Simulation summary

PBE0-D3(BJ)/SMD//B3LYP-D4 predicts that aqueous Si-O scission with HF2⁻ as the etching species (SiF3-OSiH3 cluster for SiO2) (1 further explicit water, etchant at 1 mol/L, associative path) (remark: this method missed its lab check; no saddle was found, so a constrained structure stands in for it; with so few waters the separated reactants lie too high, so the etchant seems too reactive) has a ΔG_TS1 referenced to the separate reactants (Si–F bond making and H transfer, T = 25 °C) of 31.2 kJ/mol.

LC-ωPBE-D3(BJ)/SMD//B3LYP-D4 gives the aqueous oxidation of the Si-Si bond of Si(OH)-Si at a corner of a ten-atom cage cut from silicon and capped with H, as on a (111) face (a cluster model of silicon) by H2SO5 (3 further explicit waters, etchant at 1 mol/L, its parts already together, multistep oxidation) (remark: this method missed its lab check; in ωB97M-V/SMD it lies below a neighboring minimum, so is no barrier from that side) a G_rel of the 1st TS (Si–O formation with 2-fold H transfer, 25 °C, separated reactants as reference) of 81.3 kJ/mol.

ωB97M-V/SMD//B3LYP-D4 predicts that the aqueous cleavage of the Zr-O bond of Zr(OH)3-OZr(OH)3 (a cluster model of ZrO2) by oxalic acid (3 further explicit waters, etchant at 1 mol/L, a path on which the metal first binds the new group) (remark: this method missed its lab check; in ωB97M-V/SMD it lies below a neighboring minimum, so is no barrier from that side; includes the metal's uptake of water; the metal may hold too few waters; forms with a further bridge, which can be much lower, were left out) has a Gibbs energy of activation Δ‡G for TS1 measured from the isolated reactants (formation of the Zr-O bond, 25 °C) of -91.6 kJ/mol.

ωB97M-V/SMD//B3LYP-D4 gives the aqueous cleavage of the Si-N bond of Si(OSiH3)2(NH2)-NHSiH3 (a cluster model of silicon oxynitride) by H2PO4⁻ (3 further explicit waters, etchant at 1 mol/L, associative path) (remark: this method missed its lab check; no saddle was found, so a constrained structure stands in for it) a Gibbs energy of activation Δ‡G for TS1 measured from the isolated reactants (formation of the Si-O bond, 25 °C) of 40.5 kJ/mol.